[r²SCAN] KBSiS4 in I-4 (remark: doubtful): hole mass (harmonic mean over directions) = 1.350 m_e
[r²SCAN] LiNbSO6 in R3: hole mass (harmonic mean over directions) = 2.723 m_e
[PBEsol+D3(BJ)] ordered Na0.5Rb0.5BiTe2 in C2: hole mass (harmonic mean over directions) = 0.792 m_e
[vdW-DF2] YAlAs2 in P3m1: hole mass (harmonic mean over directions) = 1.795 m_e
[r²SCAN+D3(BJ)] Ga4TeS3H4 in P1: hole mass (harmonic mean over directions) = 0.330 m_e, highest zone-centre vibration of the computed cell = 4358 cm⁻¹
[r²SCAN] FrNa4Br5 in Immm: hole mass (harmonic mean over directions) = 0.880 m_e
[WC] Ag2BiGaO4 in P-3m1: hole mass (harmonic mean over directions) = 1.747 m_e
[HSEsol+SOC] ScSbGa2O6 in Pcc2 (remark: doubtful): hole mass (harmonic mean over directions) = 1.441 m_e
[r²SCAN] KLaSe2 in P63/mmc: hole mass (harmonic mean over directions) = 1.186 m_e
[GGA-PBEsol] CaMg3Se4 in Cm: hole mass (harmonic mean over directions) = 0.661 m_e, shear modulus (Hill average) = 7.37 GPa, Young's modulus (Hill average) = 20.81 GPa, highest zone-centre vibration of the computed cell = 299.3 cm⁻¹, Poisson's ratio (Hill average) = 0.411, longitudinal speed of sound in a polycrystal = 3.926 km/s
[r²SCAN] ScSb2Se3SBr in Cm: hole mass (harmonic mean over directions) = 0.572 m_e, highest zone-centre vibration of the computed cell = 287.2 cm⁻¹, energy of mixing from ScSb2S4Br and ScSb2Se4Br in the C2/m structure = -7.587 meV/atom
[BEEF-vdW] WMo2STe2Se3 in Cm: hole mass (harmonic mean over directions) = 1.344 m_e, energy of mixing from WMo2SSe5 and WMo2STe5 in the Cm structure = 2.103 meV/atom
[PBEsol+D3(BJ)] In2Al4P5As in P3m1: hole mass (harmonic mean over directions) = 0.307 m_e
[GGA-PBEsol] ordered Mg0.25Hg0.125Zn0.625S in P3m1: hole mass (harmonic mean over directions) = 0.518 m_e, shear modulus (Hill average) = 24.94 GPa, Young's modulus (Hill average) = 66.80 GPa, elastic constant C11 = 104.2 GPa, elastic constant C12 = 53.23 GPa
[r²SCAN] Li2NbAsO6 in R-3: hole mass (harmonic mean over directions) = 2.049 m_e
[GGA-PBEsol] In3GaAl2P6 in Pmm2: hole mass (harmonic mean over directions) = 0.221 m_e, shear modulus (Hill average) = 38.87 GPa, Young's modulus (Hill average) = 99.62 GPa, Poisson's ratio (Hill average) = 0.281, Vickers hardness (empirical estimate) = 5.870 GPa
[DFT-LDA] ordered ZnSn0.5Si0.5As0.5P1.5 in P1: hole mass (harmonic mean over directions) = 0.214 m_e
[BLYP] half-Heusler ZrRhBi: hole mass (harmonic mean over directions) = 0.296 m_e, shear modulus (Hill average) = 44.40 GPa, Young's modulus (Hill average) = 117.5 GPa, elastic constant C11 = 171.1 GPa, elastic constant C12 = 79.85 GPa
[GGA-PBEsol] BaAu2SiS3Se in P1: hole mass (harmonic mean over directions) = 0.379 m_e, shear modulus (Hill average) = 11.25 GPa, Young's modulus (Hill average) = 30.45 GPa, Poisson's ratio (Hill average) = 0.354, longitudinal speed of sound in a polycrystal = 2.810 km/s
[r²SCAN] SrGeO2 in Pmmn: hole mass (harmonic mean over directions) = 3.168 m_e
[PBEsol+D3] ordered GaP0.375As0.5Sb0.125 in Pm (remark: doubtful: the gap is so narrow that the bands may be inverted): hole mass (harmonic mean over directions) = 0.103 m_e
[GGA-PBEsol] LiScC in F-43m: hole mass (harmonic mean over directions) = 0.911 m_e, shear modulus (Hill average) = 67.32 GPa, Young's modulus (Hill average) = 168.3 GPa, elastic constant C11 = 261.2 GPa, elastic constant C12 = 37.51 GPa
[BEEF-vdW] Be3ZnSeTe3 in Pm: hole mass (harmonic mean over directions) = 0.293 m_e
[GGA-PBEsol] Ba2ZnO3 in Pnma: hole mass (harmonic mean over directions) = 1.413 m_e, shear modulus (Hill average) = 38.74 GPa, Young's modulus (Hill average) = 99.54 GPa, Poisson's ratio (Hill average) = 0.285, longitudinal speed of sound in a polycrystal = 4.468 km/s
[DFT-LDA] Ga3Al4As7 in R3m: hole mass (harmonic mean over directions) = 0.153 m_e
[HSE] Sr4N2HI in R-3m (remark: doubtful): hole mass (harmonic mean over directions) = 3.748 m_e
[r²SCAN+D3(BJ)-ATM] Li2ScGaSe4 in I-4 (remark: doubtful): hole mass (harmonic mean over directions) = 1.405 m_e
[GGA-PBEsol] Cs2CaCl2I2 in I4/mmm (remark: doubtful): hole mass (harmonic mean over directions) = 1.122 m_e
[HSE] PrSeF in P4/nmm: hole mass (harmonic mean over directions) = 0.443 m_e, largest spin moment on one atom = 1.954 μB
[v2-sregTM] ordered Cs1.5Rb0.5S in P-4m2: hole mass (harmonic mean over directions) = 2.292 m_e
[GGA-PBEsol] Mg2AsP7 in P1 (remark: doubtful: the gap is so narrow that the bands may be inverted): hole mass (harmonic mean over directions) = 0.312 m_e
[r²SCAN] In2GaAuO6 in P-1 (remark: doubtful): hole mass (harmonic mean over directions) = 2.336 m_e